Simulation summary

- Tl2HgBr4(001) surface [C2/m], 7.7 Å slab: HSE ionization energy 6.4 eV
- RbLi2BiCl6 [R-3], (11-20) surface, 13.1 Å film: HSE (remark: doubtful: the cells may differ in a second way, such as a distortion that only some of them made, so their differences needn't come from the stated change) ionization energy 7.7 eV